When Te replacing As paired with a missing Ga atom in GaAs (charge 0, spin 1, about C3v symmetry) is calculated with HSE06 (remark: the ground state is unsure; probably depends on the cell's size), the net unpaired spin on all arsenic atoms combined is 1.73 electrons, the net unpaired spin on all gallium atoms combined is 0.25 electrons and the net unpaired spin on all tellurium atoms combined is 0.02 electrons.